First-principles data

Within HSE06, GaNiTi2 (P4/mmm) is found to have a density of states within about 0.2 eV of the Fermi level of 0.665 states/eV per atom, a mean Fermi velocity of 2.801 10⁵ m/s, an elastic constant C11 of 133.3 GPa, an elastic constant C12 of 174.1 GPa, an elastic constant C13 of 121.3 GPa and an elastic constant C33 of 212.7 GPa. rock-salt InN (-1.6% biaxial strain in the (110) plane) was studied in optB88-vdW, where its density of states within about 0.2 eV of the Fermi level equals 0.075 states/eV per atom, its energy relative to the unstrained cell equals 7.114 meV/atom and its mean in-plane stress, positive in tension equals -5.514 GPa. Within r²SCAN, YWO4 (Cmmm) (-3% biaxial strain in the (001) plane) is found to have a density of states within about 0.2 eV of the Fermi level of 0.401 states/eV per atom, an energy relative to the unstrained cell of 21.72 meV/atom and a mean in-plane stress, positive in tension of -9.588 GPa. Au4GeBi2S (I-42m) (on the lattice of In4GeBi2S) was studied in HSE06, where its density of states within about 0.2 eV of the Fermi level equals 0.583 states/eV per atom.